DFT results

| formula | system | method | remark | energy change on moving the solute from a substitutional site in bulk Cu to the most stable segregation site [eV] |
|---|---|---|---|---|
| zirconium at a Σ = 7 (111) twist boundary in an fcc copper bicrystal | Γ = 1/1.16 atoms/nm² | r2SCAN | this method missed its lab check | -0.59 |